DFT results

alumina [R-3c], corundum lattice, stretched along [2-1-10] with full lateral and shear relaxation | DFT (r2SCAN) (remark: past the first instability in r2SCAN) | distance between the Al-O neighbours that the load stretches most (at 15% tensile strain): 2.126 Å | distance between the Al-O neighbours that the load stretches most (at 17.5% tensile strain): 2.193 Å | distance between the Al-O neighbours that the load stretches most (at 20% tensile strain): 2.265 Å